As3 Mo4 P1 in Pm; r2SCAN; average bond length from As to its 8 closest atoms: 2.678 Å; average bond length from P to its 8 closest atoms: 2.630 Å